| formula | space group | case | method | remark | result |
|---|---|---|---|---|---|
| AlGe2O7Sc | C2 | - | MACE-MPA-0+D3(BJ) (machine-learned potential) | - | formation energy from the elements -2.60 eV/atom |
| AgAu2Ru | I-4m2 | - | SevenNet-0 (machine-learned potential) | doubtful: it relaxed to a cell whose proportions differ from the given one's by over 8% | Voigt–Reuss–Hill shear modulus 22.17 GPa; Hill-averaged Young's modulus 63.13 GPa; C11 150.7 GPa; C12 141.1 GPa; C13 124.9 GPa; C33 155.3 GPa |
| Ba2F6Pb | Immm | ε_biax = +1.6% in the (010) plane, all other strains zero | optB88-vdW | - | lowest optical phonon frequency at Γ (imaginary shown as negative) 56.56 cm^-1 |
| ordered Mg0.5Hg0.5C2N2S2 | I-4 | - | evGW@r²SCAN | - | calculated minimum direct energy gap 5.656 eV |
| YCuAg3Zn2 | Fmm2 | - | PET-OMat-S (machine-learned potential) | - | volume 17.7 Å³ per atom |
| N2STi2 | I4/mmm | - | r2SCAN | - | ρ 3.111 g/cm³; mean NN distance 2.051 angstrom; lattice parameter along the a axis 3.785 angstrom; unit cell dimension c 11.61 angstrom; mean distance between the titanium site and the 5 closest atoms 2.051 angstrom |
| AlSbSe3 | C2/m | - | r²SCAN+D3(BJ) | - | bulk modulus 21 GPa |
| Mg6NiPtPd4 | I4/mmm | +0.8% uniaxial strain along [001] | rMS-RPBEl | - | calculated E_gap 0.00 eV |